Computed values

1. AlGa₃P₃As (112̄0) surface in R3m, slab thickness = 5.8 Å: SCAN (remark: doubtful: it includes the strain energy of another functional's geometry) surface energy 0.95 J/m²
2. Y2Pt2BiSb in R3m, (11-20) surface, 4.7 Å film: PET-OMat-S (machine-learned potential) surface energy 0.98 J/m²
3. β-tin silicon (001) surface in I4₁/amd, slab thickness = 8.6 Å: SCC-DFTB (tight binding) surface energy 1.10 J/m²; vs observed: Si (Fd-3m): surface energy 1.24 J/m²
4. GaAuTe₂ (112̄0) surface in R3m, slab thickness = 6.8 Å: PET-OMat-S (machine-learned potential) surface energy 0.13 J/m²
5. Al₃Ga₂As₄Sb (112̄0) surface in R3m, slab thickness = 6.1 Å: DFT (PBEsol) surface energy 0.74 J/m²
6. ZrCdCSe (112̄0) surface in P3m1, slab thickness = 4.0 Å: DFT (PBE) surface energy 0.54 J/m²
7. gray antimony (Sb), (101̄1) surface plane, slab thickness = 10.8 Å: DFT (PBE) surface energy 0.28 J/m²
8. VGaC₂ (112̄0) surface in P3m1, slab thickness = 6.7 Å: DFT (PBEsol) surface energy 1.26 J/m²
9. Ag₂Sc (110) surface in I4/mmm, slab thickness = 7.6 Å: PET-OMAD-S (machine-learned potential) surface energy 1.20 J/m²
10. chalcopyrite AgGaS2 in I-42d, (110) surface, 6.1 Å film: rSCAN (remark: doubtful: it includes the strain energy of another functional's geometry) surface energy 0.46 J/m²
11. Ca₂NF (calcium nitride fluoride) in R3̄m, (112̄0) surface plane, slab thickness = 3.5 Å: PBE+D3 (remark: doubtful: it includes the strain energy of another functional's geometry) surface energy 1.15 J/m²
12. FeB4 in Pnnm, (010) surface, 7.9 Å film: r2SCAN+rVV10 (remark: doubtful: it includes the strain energy of another functional's geometry) surface energy 4.00 J/m²